Ne + Cs system (two neutral atoms in free space), lowest-energy state found, separate α and β spatial orbitals by scalar-relativistic r2SCAN => ⟨S²⟩ at 2 Å 0.75, ⟨S²⟩ at 2.2 Å 0.75, ⟨S²⟩ at 2.4 Å 0.75, ⟨S²⟩ at 2.6 Å 0.75, ⟨S²⟩ at 2.8 Å 0.75, ⟨S²⟩ at 3 Å 0.75
hawleyite (cadmium sulphide), Co_i by r2SCAN with HSE06 band edges (remark: a lower state may be missing; a further charge may be stable) => most positive stable charge state 2 e, lowest stable defect charge state 0.00 e
OH-terminated m-HfO2(-111) (terminal OH: 2.3 nm⁻², bridging OH: 2.3 nm⁻²), Si atom (in C4H12NSi; bonded to N and 2 C, and to O of the surface) of the adsorbed product of the step O-H* + SiMe2(NMe2)2 → O-SiMe2(NMe2)* + HNMe2, adsorbate coverage of 0.76 per nm² by r2SCAN+rVV10 (remark: the product may have lower forms) => bond length d(Si-N) 1.82 angstrom, bond length d(Si-C) 1.87 angstrom, r(Si_ads–O_surf) 1.62 angstrom, z − z(top heavy atom of the adsorbate-free surface) 1.1 angstrom
the gas-phase dissociation AlH(NMe3)⁻ (in loosely held pieces) → Al(NMe3) + H⁻ by ωB97M-V//ωB97X-D3(BJ) (remark: not checked against measurements; more diffuse functions might bind the anion more; the ion is at best metastable; a dipole-bound anion wouldn't show in this basis) => ΔE_diss(0 K) 1.98 eV
ReGa3 [P42/mnm], at the r2SCAN equilibrium geometry by PBEsol + Boltzmann transport with a constant relaxation time (remark: the same calculation in r2SCAN missed its lab check on Hall coefficients for a constant mean free path) => ordinary RH (B ∥ a, B → 0, 295 K) 7.33 ×10⁻¹⁰ m³/C, low-field ordinary Hall coefficient RH at 295 K for B ∥ c -20.4 ×10⁻¹⁰ m³/C, directional mean of the ordinary Hall coefficient for ωcτ ≪ 1 at 295 K (RH < 0 for electrons) -1.90 ×10⁻¹⁰ m³/C
gas-phase reaction Nb2Br10 → 2 NbBr5 by RPBE//PBE0-D3(BJ) (remark: not checked against measurements) => heat of dissociation at 298 K -35.5 kJ/mol
Sc,F-codoped monoclinic HfO2 (P21/c) with Sc on 12.5% of cation sites and F on 6.25% of anion sites, unstressed, disorder represented by a single Hf28Sc4O60F4 quasirandom cell by r2SCAN+rVV10 => average QTAIM atomic charge of Sc 2.14 e, average QTAIM atomic charge of Hf 2.72 e, average QTAIM atomic charge of O -1.36 e, average QTAIM atomic charge of F -0.81 e
α-cristobalite SiO2 (101) with silanol number αOH = 4.9 nm⁻² (single silanols), Cl atom (bonded to Ta; Cl-Ta 2.35 Å; one of 4 alike) of intact adsorbed TaCl5, adsorbate coverage of 0.61 per nm² by r2SCAN+rVV10 => z − z(top heavy atom of the adsorbate-free surface) 2.0 angstrom